Task: estimate the r2SCAN (VASP) result for Be_Ga at the (110) APB in cubic GaP (F4̄3m, #216) (after in-plane sliding from the ideal configuration, defect charge -1, with respect to the same defect in the bulk) (remark: not checked against measurements).
Answer: site energy (0.9 Å from the fault's middle, beside 3 P and 1 Ga) 0.302 eV, site energy (2.9 Å from the fault's middle, beside 4 P) 0.021 eV, site energy (4.9 Å from the fault's middle, beside 4 P) -0.006 eV and site energy (6.8 Å from the fault's middle, beside 4 P) 0.023 eV

Q: What does HSE06 on r2SCAN geometries give for an O atom (bonded to 1 In, 1 Ga and 1 Zn; 3.23 Å from the defect) at interstitial H (charge -1; as H on metal; nearest metals Ga at 1.7 Å, Zn at 1.9 Å, Ga at 2.4 Å, Ga at 2.6 Å and Ga at 3.2 Å) in amorphous InGaZnO₄ quenched at 3 K/ps (remark: such values missed their lab check; a learned potential made the glass; usually not the lowest form at this charge)?
A: The quadrupole coupling C_Q of ¹⁷O is 5.83 MHz.

Q: What does r2SCAN on r2SCAN+rVV10 geometries give for a C atom (bonded to H, O and C, and to 2 W of the surface) of intact adsorbed MeCHO on bare (110)-oriented tungsten surface (adsorbed at a surface density of 0.88 × 10¹⁴ per cm²)?
A: The Bader charge of C (ground state) is -0.01 e, the Bader charge of C (with the core hole, counting its charge) is -0.72 e and the adsorbate's gain of Bader electrons with the core hole (which overstates the charge transfer) is 0.71.

Task: estimate the PBEsol + Boltzmann transport result for annealed fcc Rh(111) surface with 8.0 randomly deposited O atoms per nm² (averaged over 2 configurations, surface cell area 100 Å²) (remark: the same calculation in r2SCAN missed its lab check).
Answer: diffuseness 1 - p of electron scattering (share of drift momentum lost, 0 if specular) 0.917 and added resistivity times thickness per surface of a thick film 4.79 μΩ cm nm

Q: What does B2GP-PLYP-D3(BJ)//ωB97X-D3(BJ) give for the gas-phase dissociative ionization e⁻ + Ni(C2Me2)(CO)2 → Ni(C2Me2)(CO)⁺ + CO + 2 e⁻ (C2Me2: 2-butyne) (remark: not checked against measurements; the double hybrid and the other functionals disagree; an electronic state is unsure)?
A: The thermochemical threshold energy at 0 K is 9.84 eV.

Q: What does HISS give for a Sn_Ga-Vac_N pair in wurtzite GaN (P6₃mc, #186) (spin-polarized, total moment 1 μB at charge state +1 and 0 μB at charge state 0) (remark: such barriers missed their lab check, and real ones can be far lower)?
A: The classical capture barrier from the configuration-coordinate curves (electron capture at charge +1) is 0.01 eV, the Marcus capture barrier (electron capture at charge +1) is 0.00 eV and the Marcus capture barrier (hole capture at charge 0) is 1.39 eV.

Task: estimate the r2SCAN + Boltzmann transport result for Cu-terminated θ-CuAl2(211) with a flat, clean surface (as-cut d12 = 0.21 Å, second layer (Al), 1x1 surface unit cell) (remark: this method missed its lab check on pure metals).
Answer: diffuseness 1 - p of electron scattering (share of drift momentum lost, 0 if specular) 0.863, added resistivity times thickness per surface of a thick film (averaged over current directions) 12.55 μΩ cm nm, added resistivity times thickness per surface of a thick film (current along [1-1-1]) 12.52 μΩ cm nm, added resistivity times thickness per surface of a thick film (current perpendicular to [1-1-1]) 12.58 μΩ cm nm, diffuseness 1 - p of electron scattering (share of drift momentum lost, 0 if specular) (before relaxation) 0.821 and added resistivity times thickness per surface of a thick film (if it were fully diffuse) 14.54 μΩ cm nm

Q: What does rev-vdW-DF2 give for Mo(CH₂CHCHCH₂)(CH₂CHCHCH)/Mo(110) (remark: this method missed its lab check)?
A: The formation energy (against Mo(s), CH4(g) and H2(g)) is 5.22 eV.

Task: estimate the HSE06 on r2SCAN geometries result for an O atom (neighbours Ga at 1.87 Å (which has 3 O), Ga at 1.88 Å (4 O), Ga at 2.09 Å (5 O); 2.49 Å from the defect) at an O vacancy (charge +1; the missing O was bonded to 3 Ga and 1 Zn; nearest metals Ga at 1.7 Å, Ga at 2.1 Å, Ga at 2.1 Å, Zn at 2.7 Å and Ga at 3.5 Å) in amorphous Ga-Zn-O with Ga:Zn = 5:1 (remark: not checked against measurements; a learned potential made the glass; this form is never the stable one in HSE06).
Answer: isotropic ¹⁷O hyperfine coupling -56.5 MHz, principal ¹⁷O hyperfine value (smallest in size) -45.6 MHz, principal ¹⁷O hyperfine value (middle in size) -45.8 MHz and principal ¹⁷O hyperfine value (largest in size) -78.1 MHz

Task: estimate the r2SCAN+rVV10 result for a substrate-free HfO₂ film 5 cation layers thick, cut parallel to the (111) plane of the cubic Fm-3m crystal (with 4 adsorbed H₂O per face in a 44 Å² surface unit cell) (remark: not checked against measurements; the film left that phase as it relaxed, and what it became depends on the search; some molecules are loosely bound and turn easily; sensitive to the arrangement of H).
Answer: mean bond length of O bound to 3 cations (at the face with the higher vacuum level) 2.12 Å, mean Bader charge of O bound to 3 cations (at the face with the higher vacuum level) -1.31 e, mean bond length of O bound to 4 cations (at the face with the higher vacuum level) 2.19 Å, mean Bader charge of O bound to 4 cations (at the face with the higher vacuum level) -1.34 e, mean bond length of OH bound to 1 cation (at the face with the higher vacuum level) 2.10 Å and mean Bader charge of OH bound to 1 cation (at the face with the higher vacuum level) -0.68 e

Q: What does r2SCAN-D4/SMD//B3LYP-D4 give for Si nitride Si-N bond cleavage by HF + H₃O⁺ (Si(NHSiH₃)₃-NH₂ cluster, water as solvent) (1 M pre-complexed etchant, +3 explicit H2O, associative route) (remark: this method missed its lab check; ωB97M-V's Si-N barriers are far below those from measured etch rates)?
A: The Gibbs energy barrier at 25 °C (largest rise from the reactants or any minimum reached first) is 44.1 kJ/mol and the log10 of the Eyring rate per bond in s⁻¹ (25 °C, 1 mol/L of preassociated etchant) is 5.1.

Task: estimate the ωB97X-D3(BJ) result for gaseous ZnCl(NC4H8) (name: chloro(pyrrolidino)zinc).
Answer: Hirshfeld charge on the Zn atom 0.55 e, Hirshfeld charge on the Cl atom -0.31 e and Hirshfeld charge on the pyrrolidino ligand -0.24 e